First-principles data

Calculations on Rb2AuInBr6 [P1, No. 1] with r2SCAN+rVV10 yield a field gradient Vzz (Au) of -36.4 ×10²¹ V/m², a field gradient's asymmetry (Au) of 0.23, a quadrupole coupling size (Au) of 481 MHz and a highest NQR line (Au) of 243 MHz. Calculations on Ta on Zn's site in wurtzite ZnO [P63mc] (in the growth that favours it most) with r2SCAN with HSE06 band edges (remark: further charges may be stable) yield a formation energy with Fermi level at valence band top (charge +3) of -4.87 eV. Calculations on Cs2LiNpCl6 [Fm-3m, No. 225] with r2SCAN+rVV10 yield a magnetisation of 0.16 T. Calculations on MgZr5Ir6 [Immm, No. 71] with r2SCAN meta-GGA yield a field gradient's asymmetry (Mg) of 0.11.